First-principles data

Calculations on CH3/Rh(111), clean surface (1.01 intact molecules per nm²) with RPBE yield a shortest adsorbate–surface C–Rh distance of 2.28 angstrom.